We ran PBE on a freestanding sheet of TiSe₂ (biaxial strain ε∥ = +0.5%) and found that its theoretical E_gap is 0.0 eV.